tetragonal Nb2Ru (No. 139) was studied in r2SCAN meta-GGA, where its crystal density equals 9.598 g/cc, its mean NN distance equals 2.761 Å, its lattice parameter along the a axis equals 3.202 Å, its lattice parameter c equals 9.680 Å and its mean distance d_avg of the 14 nearest atoms from the Nb site equals 2.968 Å.
Within r2SCAN+rVV10, orthorhombic TlCl (No. 63) is found to have a crystal density of 6.773 g/cc, a mean NN distance of 2.973 Å, a lattice parameter along the a axis of 4.128 Å, a unit-cell edge length b of 11.87 Å, a lattice parameter c of 4.799 Å and a mean distance d_avg of the 5 nearest atoms from the Tl site of 3.140 Å. When TlCl (Pm-3m) is measured, the density is 7004 kg/m³ (303 K).
monoclinic Lu2TaBiO8 (No. 5) was studied in r2SCAN meta-GGA, where its crystal density equals 9.786 g/cc, its mean NN distance equals 2.009 Å, its lattice parameter along the a axis equals 7.131 Å, its unit-cell edge length b equals 10.91 Å, its lattice parameter c equals 5.134 Å and its angle β between the conventional lattice vectors a and c equals 132.5 °.
Sr2HgI4 (R-3m) was studied in r2SCAN+rVV10, where its crystal density equals 4.653 g/cc, its mean NN distance equals 3.373 Å, its lattice parameter along the a axis equals 4.718 Å, its lattice parameter c equals 49.06 Å and its mean distance d_avg of the 6 nearest atoms from the Sr site equals 3.278 Å.
Within r2SCAN meta-GGA, orthorhombic W2Co3Al (No. 65) (remark: doubtful: a missing or small moment may come from starting with too little spin, or none) is found to have a crystal density of 12.79 g/cc, a mean NN distance of 2.431 Å, a lattice parameter along the a axis of 4.219 Å, a unit-cell edge length b of 12.99 Å, a lattice parameter c of 2.706 Å and a mean distance d_avg of the 8 nearest atoms from the W site of 2.605 Å.
Within HSE06 hybrid DFT, monoclinic PbZn3TeSeS2 (No. 6) is found to have a crystal density of 5.467 g/cc, a mean NN distance of 2.482 Å, a lattice parameter along the a axis of 6.056 Å, a unit-cell edge length b of 4.169 Å, a lattice parameter c of 8.167 Å and an angle β between the conventional lattice vectors a and c of 96.89 °.
monoclinic SrNbP2O8 (No. 12) was studied in r2SCAN meta-GGA, where its crystal density equals 3.765 g/cc, its mean NN distance equals 1.655 Å, its lattice parameter along the a axis equals 8.222 Å, its unit-cell edge length b equals 5.319 Å, its lattice parameter c equals 7.487 Å and its angle β between the conventional lattice vectors a and c equals 93.64 °.
Within r2SCAN meta-GGA, hexagonal ZrV3B8 (No. 191) is found to have a crystal density of 5.470 g/cc, a mean NN distance of 1.951 Å, a lattice parameter along the a axis of 3.031 Å, a lattice parameter c of 12.61 Å and a mean distance d_avg of the 12 nearest atoms from the Zr site of 2.521 Å.